## chalcopyrite CuBS2
r²SCAN results
formation energy per atom: -0.45 eV atom⁻¹

## SrSn3Se4 (space group Pm, No. 6)
r2SCAN+rVV10 results
formation energy per atom: -0.93 eV atom⁻¹

## ordered In0.75Ga0.25N (space group Cm, No. 8)
r²SCAN results
formation energy per atom: -0.19 eV atom⁻¹

## CaLaNi2 (space group Amm2, No. 38)
r²SCAN results
formation energy per atom: -0.17 eV atom⁻¹

## K2GeAs2 (space group Ibam, No. 72)
r²SCAN results
formation energy per atom: -0.52 eV atom⁻¹

## HeW54 (space group P-4m2), no spin
r²SCAN results
formation energy per atom: 0.12 eV atom⁻¹

## TaW (space group Fd-3m, No. 227)
r²SCAN results
formation energy per atom: -0.07 eV atom⁻¹

## SrNi2Sb2 (space group I4/mmm, No. 139), non-spin-polarized
r2SCAN+rVV10 results
formation energy per atom: -0.57 eV atom⁻¹

## AgCuVO4 (space group Pnma, No. 62)
r2SCAN+U results
formation energy per atom: -1.47 eV atom⁻¹

## Mo12(CN)N8 (space group Imm2, No. 44), non-spin-polarized
r²SCAN results
formation energy per atom: -0.12 eV atom⁻¹

## La2Ni3Zn (space group Fmmm)
r²SCAN results
formation energy per atom: -0.28 eV atom⁻¹

## Ti2V2Co (space group I4/mmm, No. 139)
r2SCAN+rVV10 results
formation energy per atom: -0.15 eV atom⁻¹

## YPt2Si2 (space group P4/nmm, No. 129)
r²SCAN results
formation energy per atom: -1.17 eV atom⁻¹

## Lu2Ir3Al (space group P6_3/mmc, No. 194)
r²SCAN results
formation energy per atom: -1.04 eV atom⁻¹

## PrNi5B2 (space group Immm, No. 71)
r²SCAN results
formation energy per atom: -0.35 eV atom⁻¹

## ScAgSn (space group P-62m, No. 189)
r²SCAN results
formation energy per atom: -0.49 eV atom⁻¹

## Li4Cu3Mn5O16 (space group Cm)
r²SCAN results
formation energy per atom: -1.75 eV atom⁻¹

## HgZn2S3 (space group Cc, No. 9)
r2SCAN+rVV10 results
formation energy per atom: -0.71 eV atom⁻¹

## CuPt-ordered Ga0.5Al0.5As
PBEsol results
formation energy per atom: -0.37 eV atom⁻¹

## NbTe4 (space group P4/mcc, No. 124)
r2SCAN+rVV10 results
formation energy per atom: -0.37 eV atom⁻¹

## HfRhGe (space group Pnma)
r²SCAN results
formation energy per atom: -0.95 eV atom⁻¹

## Mg3Fe4V6O24 (space group P-1, No. 2)
r²SCAN results
formation energy per atom: -2.40 eV atom⁻¹

## Zn3SeS2 (space group P3m1)
r²SCAN results
formation energy per atom: -0.93 eV atom⁻¹

## Li2HfN2 (space group P-3m1, No. 164)
r2SCANh results
formation energy per atom: -1.37 eV atom⁻¹